| Formula | Symmetry | System | Theory | Remark | Result |
|---|---|---|---|---|---|
| CuAu-ordered Ga₀.₅Al₀.₅As | No. 115 | bands: hse06, direction: fastest, kelvin: 300, field: 100, length: 50 | ensemble Monte Carlo (on r2SCAN's valleys corrected by HSE06) | - | Monte Carlo electron mobility along the field 1600 cm2/V·s |
| rocksaline MgMoN₂ | - | - | ensemble Monte Carlo (on r2SCAN's valleys corrected by HSE06) | with couplings borrowed from higher states | Monte Carlo electron mobility along the field 270 cm2/V·s; ensemble-averaged electron energy at a field strength of 100 kV/cm 0.068 eV; average electron transit velocity for the first 50 nm traveled in a 100 kV/cm field 1.07 10⁷ cm/s; electron drift velocity vd at E = 100 kV/cm 1.12 10⁷ cm/s |